First-principles data

Pbcn-phase Hf0.5Zr0.5O2 with Sc and Ta substituting 6.25% and 6.25% of the cations, respectively, stress-free, Hf14Zr14Sc2Ta2O64 SQS supercell, one configuration by DFT (r2SCAN) (remark: not checked against measurements) => energy difference from the polar Pca2_1 phase, E − E(Pca2_1) 31.1 meV per formula unit